Simulation summary

According to r²SCAN molecular dynamics, the recoil ejection of Al from the surface of initially clean Al(110) surface with O at a coverage of 1.1 × 10¹⁴ cm⁻² (outward kick perpendicular to the surface on the Al atom (6 Al-Al plus 1 Al-O surface bonds, 0.43 Å below the top atom), 0.90 nm² supercell at 0 K, one trajectory after 5.551 eV recoil) has an upward displacement of the Al atom at 8.53 fs of 0.53 Å, an upward displacement of the Al atom at 17.57 fs of 1.07 Å, an upward displacement of the Al atom at 25.48 fs of 1.52 Å, an upward displacement of the Al atom at 35.68 fs of 2.05 Å, an upward displacement of the Al atom at 47.13 fs of 2.58 Å and an upward displacement of the Al atom at 58.12 fs of 3.01 Å.